Calculated properties

According to r2SCAN, NbPdZn2 (space group P4/mmm, no. 123) has an a of 2.934 Å, a unit cell dimension c of 6.928 Å, a mass per unit volume of 9.194 g/cm³, a mean nearest-neighbour (NN) spacing of 2.658 Å and a shortest interatomic contact of 2.610 Å. According to r2SCAN, Zn substituting for In (site 2 of 3) in Hf6In5Sb (space group Cmmm) (1 in 15) has an a of 4.378 Å, a cell length b of 13.34 Å, a unit cell dimension c of 8.741 Å, an average distance from the impurity site to the 12 nearest atoms of 3.069 Å and a ΔV/V (per-atom volumes) of -0.870 %. According to r2SCAN, Ge substituting for Sb in Zr5RuSb3 (space group P63/mcm) (1 in 12) has an a of 8.649 Å, a unit cell dimension c of 5.864 Å, an average distance from the impurity site to the 13 nearest atoms of 3.156 Å and a ΔV/V (per-atom volumes) of -0.879 %. At the r2SCAN level, Cd5Zn5S8Te2 (space group P1, no. 1) shows an a of 4.096 Å, a cell length b of 8.188 Å and a unit cell dimension c of 14.66 Å. According to r2SCAN, CoNi4Si10 (space group C2/m, no. 12) has an a of 6.565 Å, a cell length b of 3.790 Å and a unit cell dimension c of 15.62 Å. At the PBEsol level, sulfur at the boron position (S(B)) in Fe7B3 (space group P63mc, no. 186) (1 out of 12) shows an a of 7.012 Å, a unit cell dimension c of 4.314 Å, an average distance from the impurity site to the 6 nearest atoms of 2.113 Å and a ΔV/V (per-atom volumes) of 1.866 %. At the PBEsol level, a (100)-cut slab of WCo3 (~8 Å slab cut parallel to the {0001} planes of the hexagonal parent structure) shows an a of 4.400 Å, a cell length b of 5.054 Å, a mean nearest-neighbour (NN) spacing of 2.436 Å and a thickness d from the bottommost to the topmost atom of 6.052 Å. According to PBEsol, silicon at the germanium position (Si(Ge)) in Mg2Co2Ge (space group C2/m, no. 12) (1 out of 6) has an a of 8.289 Å, a cell length b of 8.286 Å, a unit cell dimension c of 4.196 Å, an average distance from the impurity site to the 4 nearest atoms of 2.210 Å and a ΔV/V (per-atom volumes) of -0.684 %.